DFT results

Within PET-OMat-S (machine-learned potential), MgZrCoIn in No. 131 is found to have a ΔE relative to the F-43m configuration of 113.4 meV per atom.

HfPdAgAl in No. 131 was studied in HSE06 (remark: doubtful: it includes the strain energy of another functional's geometry), where its ΔE relative to the F-43m configuration equals 11.56 meV per atom.

Within B1WC, ZrNH in No. 129 (remark: doubtful: it includes the strain energy of another functional's geometry) is found to have a ΔE relative to the F-43m configuration of 187.7 meV per atom.

NaLuRhSb in No. 111 was studied in HSE06 (remark: doubtful: it includes the strain energy of another functional's geometry), where its ΔE relative to the F-43m configuration equals 152.9 meV per atom.

MgTaRuCu in No. 131 was studied in PET-OMAD-S (machine-learned potential), where its ΔE relative to the F-43m configuration equals 17.27 meV per atom.

MgHfPtZn in No. 129 was studied in PBEsol (remark: doubtful), where its ΔE relative to the F-43m configuration equals 36.57 meV per atom.

Within AM05, MoMnAs in No. 131 (remark: doubtful: it includes the strain energy of another functional's geometry) is found to have a ΔE relative to the F-43m configuration of 195.5 meV per atom.

Within PET-OMAD-S (machine-learned potential), NbIrCuAl in No. 129 is found to have a ΔE relative to the F-43m configuration of 11.06 meV per atom.

Within PET-OMat-S (machine-learned potential), BeZrIrAl in P42/mmc is found to have a ΔE relative to the F-43m configuration of 126.5 meV per atom.

LiMgPdSn in No. 111 was studied in rev-vdW-DF2 (remark: doubtful: it includes the strain energy of another functional's geometry), where its ΔE relative to the F-43m configuration equals 37.19 meV per atom.

Within SevenNet-l3i5 (machine-learned potential), NbCoNiAl in No. 129 is found to have a ΔE relative to the F-43m configuration of -24.85 meV per atom.

Within MACE-MPA-0 (machine-learned potential), MgLaYAl in No. 129 is found to have a ΔE relative to the F-43m configuration of 15.89 meV per atom.

TaRuCoGa in P-43m was studied in r2SCAN (remark: doubtful: it includes the strain energy of another functional's geometry), where its ΔE relative to the F-43m configuration equals -38.54 meV per atom.

Within r2SCAN, Co6BSnPb in No. 131 (remark: doubtful: it includes the strain energy of another functional's geometry) is found to have a ΔE relative to the F-43m configuration of -3.712 meV per atom.

Within HSE03+SOC, Sc6AlGaO in No. 129 (remark: doubtful: it includes the strain energy of another functional's geometry) is found to have a ΔE relative to the F-43m configuration of 0.160 meV per atom.

MgZrIrCo in No. 215 was studied in PBEsol (remark: doubtful), where its ΔE relative to the F-43m configuration equals 22.85 meV per atom.